We ran r2SCAN meta-GGA on an In atom (bonded to 6 O at 2.05 to 2.59 Å) in indium gallium oxide (amorphous, 2 In per 1 Ga) (defect-free, quenched sample 2) (remark: such values missed their lab check, which had only other elements; a learned potential made the glass) and found that its quadrupole coupling C_Q of ¹¹⁵In is -193 MHz and its field-gradient asymmetry η is 0.81.
When an In atom (bonded to 6 O at 2.15 to 2.32 Å) in amorphous InGaZnO4 with a low mass density of 4.75 g cm⁻³ (defect-free, quenched sample 7) is calculated with LAK on r²SCAN geometries (remark: such values missed their lab check, which had only other elements; a learned potential made the glass), the quadrupole coupling C_Q of ¹¹⁵In is -149 MHz.
We ran LAK on r²SCAN geometries on an In atom (neighbours O at 2.06, 2.06, 2.12, 2.19 and 2.22 Å; nearest metal Zn at 3.00 Å; 2.7 Å from the defect) at interstitial H (charge +1; as a hydroxyl; nearest metals In at 2.6 Å, In at 2.7 Å, Zn at 2.9 Å, In at 3.2 Å and In at 3.3 Å) in amorphous In-Ga-Zn oxide (In:Ga:Zn = 4:2:3) (remark: such values missed their lab check, which had only other elements; a learned potential made the glass) and found that its quadrupole coupling C_Q of ¹¹⁵In is 117 MHz and its field-gradient asymmetry η is 0.43.
We ran LAK on r²SCAN geometries on an In atom (bonded to 6 O; 3.96 Å from the defect) at an O vacancy (charge +2; the missing O was bonded to 3 In; nearest metals In at 2.5 Å, In at 2.7 Å, In at 2.8 Å, In at 2.9 Å and In at 3.6 Å) in non-crystalline In2O3 (remark: such values missed their lab check, which had only other elements; a learned potential made the glass) and found that its quadrupole coupling C_Q of ¹¹⁵In is 172 MHz.
We ran LAK on r²SCAN geometries on an In atom (bonded to 6 O; 3.98 Å from the defect) at an O vacancy (charge +2; the missing O was bonded to 2 In and 1 Ga; nearest metals Ga at 2.0 Å, In at 2.0 Å, In at 2.9 Å, In at 3.4 Å and Ga at 3.5 Å) in a-InGaZnO (In:Ga:Zn = 1:2:1) (remark: such values missed their lab check, which had only other elements; a learned potential made the glass; includes a lasting rearrangement of the glass) and found that its quadrupole coupling C_Q of ¹¹⁵In is -175 MHz.
When an In atom (bonded to 5 O; 2.05 Å from the defect) at an O vacancy (charge 0; the missing O was bonded to 4 In; nearest metals In at 1.9 Å, In at 2.1 Å, In at 2.3 Å, In at 3.0 Å and Ga at 3.2 Å) in indium gallium oxide (amorphous, 3 In per 1 Ga) is calculated with LAK on r²SCAN geometries (remark: such values missed their lab check, which had only other elements; a learned potential made the glass; it may ionize in a larger cell), the quadrupole coupling C_Q of ¹¹⁵In is 103 MHz.
When an In atom (bonded to 6 O; 2.85 Å from the defect) at interstitial H (charge -1; as a hydroxyl; nearest metals In at 2.6 Å, Zn at 2.6 Å, In at 2.7 Å, Zn at 2.7 Å and In at 2.8 Å) in amorphous In-Ga-Zn oxide (In:Ga:Zn = 5:1:6) is calculated with r2SCAN meta-GGA (remark: such values missed their lab check, which had only other elements; a learned potential made the glass; the structure isn't a minimum in HSE06; it may ionize in a larger cell; metals trap two of the electrons, and in HSE06 such forms are almost never as stable as charge +1), the quadrupole coupling C_Q of ¹¹⁵In is -188 MHz and the field-gradient asymmetry η is 0.59.
We ran LAK on r²SCAN geometries on an In atom (bonded to 5 O; 3.60 Å from the defect) at interstitial H (charge -1; as H on metal; nearest metals Zn at 1.6 Å, Zn at 1.7 Å, In at 2.6 Å, In at 2.7 Å and In at 3.5 Å) in a-InGaZnO (In:Ga:Zn = 3:1:1) (remark: such values missed their lab check, which had only other elements; a learned potential made the glass; usually not the lowest form at this charge; includes a lasting rearrangement of the glass) and found that its quadrupole coupling C_Q of ¹¹⁵In is -272 MHz.
We ran HSE06 on r²SCAN geometries on an In atom (bonded to 6 O; to 5 O without the defect; 2.71 Å from the defect) at interstitial H (charge -1; as a hydroxyl; nearest metals Zn at 2.6 Å, In at 2.7 Å, In at 2.7 Å, In at 2.8 Å and Zn at 3.0 Å) in a-InGaZnO (In:Ga:Zn = 2:1:2) (remark: such values missed their lab check, which had only other elements; a learned potential made the glass; metals trap two of the electrons, and in HSE06 such forms are almost never as stable as charge +1; includes a lasting rearrangement of the glass) and found that its quadrupole coupling C_Q of ¹¹⁵In is -145 MHz.
When an In atom (bonded to 5 O; 2.75 Å from the defect) at an O vacancy (charge 0; the missing O was bonded to 3 In and 1 Ga; nearest metals In at 1.5 Å, In at 1.9 Å, Ga at 2.4 Å, In at 2.8 Å and Zn at 3.2 Å) in a-InGaZnO (In:Ga:Zn = 2:1:1) is calculated with LAK on r²SCAN geometries (remark: such values missed their lab check, which had only other elements; a learned potential made the glass; includes a lasting rearrangement of the glass), the quadrupole coupling C_Q of ¹¹⁵In is 151 MHz.
We ran r2SCAN meta-GGA on an In atom (bonded to 6 O; 2.57 Å from the defect) at interstitial H (charge +1; as a hydroxyl; nearest metals In at 2.6 Å, Ga at 2.8 Å, In at 2.8 Å, Ga at 3.0 Å and Ga at 3.0 Å) in amorphous In-Ga oxide (In:Ga = 1:1) (remark: such values missed their lab check, which had only other elements; a learned potential made the glass) and found that its quadrupole coupling C_Q of ¹¹⁵In is -340 MHz and its field-gradient asymmetry η is 0.48.
We ran r2SCAN meta-GGA on an In atom (with a share of the trapped electrons; neighbours O at 2.08, 2.11 and 2.12 Å; nearest metal In at 2.76 Å; 3.77 Å from the defect) at interstitial H (charge -1; as a hydroxyl; nearest metals Zn at 2.4 Å, Zn at 2.4 Å, Ga at 3.1 Å, In at 3.4 Å and Ga at 3.4 Å) in a-InGaZnO (In:Ga:Zn = 1:1:4) (remark: such values missed their lab check, which had only other elements; a learned potential made the glass; metals trap two of the electrons, and in HSE06 such forms are almost never as stable as charge +1) and found that its quadrupole coupling C_Q of ¹¹⁵In is -198 MHz and its field-gradient asymmetry η is 0.70.
When an In atom (with a share of the trapped electrons; neighbours O at 2.05, 2.24, 2.27 and 2.31 Å; nearest metal In at 3.12 Å; 1.84 Å from the defect) at an O vacancy (charge 0; the missing O was bonded to 3 In and 1 Zn; nearest metals In at 1.8 Å, Zn at 2.4 Å, In at 2.6 Å, In at 2.7 Å and In at 3.0 Å) in indium zinc oxide (amorphous, 5 In per 1 Zn) is calculated with r2SCAN meta-GGA (remark: such values missed their lab check, which had only other elements; a learned potential made the glass; it may ionize in a larger cell), the quadrupole coupling C_Q of ¹¹⁵In is -193 MHz and the field-gradient asymmetry η is 0.71.
When an In atom (neighbours O at 2.11, 2.16, 2.17, 2.17 and 2.23 Å; H at 2.00 Å; nearest metal In at 3.19 Å; 2.0 Å from the defect) at an O vacancy holding two H (charge 0; as two H on metals; the missing O was bonded to 4 In; nearest metals In at 2.1 Å, In at 2.2 Å, In at 2.3 Å, In at 2.3 Å and In at 3.4 Å) in a-InGaZnO (In:Ga:Zn = 10:1:1) is calculated with HSE06 on r²SCAN geometries (remark: such values missed their lab check, which had only other elements; a learned potential made the glass), the quadrupole coupling C_Q of ¹¹⁵In is 82 MHz and the field-gradient asymmetry η is 0.59.
We ran HSE06 on r²SCAN geometries on an In atom (with a share of the trapped electrons; neighbours O at 2.11, 2.19 and 2.33 Å; nearest metal Ga at 2.99 Å; 2.05 Å from the defect) at an O vacancy holding one H (charge -1; as H on metal; the missing O was bonded to 2 In and 1 Ga; nearest metals Ga at 1.8 Å, In at 1.8 Å, In at 2.0 Å, Ga at 3.2 Å and Ga at 3.2 Å) in a-InGaZnO (In:Ga:Zn = 1:3:2) (remark: such values missed their lab check, which had only other elements; a learned potential made the glass; it may ionize in a larger cell; metals trap two of the electrons, and in HSE06 such forms are almost never as stable as charge +1) and found that its quadrupole coupling C_Q of ¹¹⁵In is -363 MHz and its field-gradient asymmetry η is 0.44.
When an In atom (bonded to 6 O; 3.72 Å from the defect) at an O vacancy holding two H (charge +2; as one H on metal and a hydroxyl; the missing O was bonded to 3 In and 1 Ga; nearest metals Ga at 1.8 Å, In at 2.3 Å, In at 2.3 Å, In at 2.3 Å and In at 3.5 Å) in a-InGaZnO (In:Ga:Zn = 5:1:3) is calculated with HSE06 on r²SCAN geometries (remark: such values missed their lab check, which had only other elements; a learned potential made the glass), the quadrupole coupling C_Q of ¹¹⁵In is -214 MHz.
When an In atom (bonded to 5 O; 2.74 Å from the defect) at interstitial H (charge +1; as a hydroxyl; nearest metals In at 2.5 Å, Zn at 2.5 Å, In at 2.7 Å, In at 2.7 Å and Zn at 2.7 Å) in a-InGaZnO (In:Ga:Zn = 1:1:2) is calculated with LAK on r²SCAN geometries (remark: such values missed their lab check, which had only other elements; a learned potential made the glass; the sign means little, as η is near 1), the quadrupole coupling C_Q of ¹¹⁵In is -182 MHz.
When an In atom (bonded to 6 O at 2.11 to 2.49 Å) in a-InGaZnO (In:Ga:Zn = 4:1:1) (defect-free, quenched sample 2) is calculated with HSE06 on r²SCAN geometries (remark: such values missed their lab check, which had only other elements; a learned potential made the glass; the sign means little, as η is near 1), the quadrupole coupling C_Q of ¹¹⁵In is 166 MHz.
We ran HSE06 on r²SCAN geometries on an In atom (bonded to 6 O at 2.08 to 2.33 Å) in amorphous In-Zn oxide (In:Zn = 1:3) (defect-free, quenched sample 3) (remark: such values missed their lab check, which had only other elements; a learned potential made the glass) and found that its quadrupole coupling C_Q of ¹¹⁵In is 189 MHz.